Simulation summary

According to DFT-PBEsol, K2MoOCl5 (space group No. 107) (-1% [100] uniaxial strain) has a net magnetic moment μ of 0.11 μB/atom. According to DFT (LDA), Cr4MoN3 (space group P63/mmc) has a net magnetic moment μ of 0.00 μB/atom.